First-principles data

TiSi3O8 (Cmmm) was studied in PBEsol, where its lowest optical phonon at the zone centre (negative if imaginary) equals 136.3 cm⁻¹, its mean lattice thermal conductivity at 300 K equals 23.62 W/(m K) and its mean lattice thermal conductivity at 300 K with a single isotope of each element equals 23.84 W/(m K).